Calculated properties

With DFT-r2SCAN, we obtain for the Co-Au-Sn compound CoAu2Sn4 [C2/m] a states at Fermi level with spin-orbit coupling of 0.40 per eV per atom.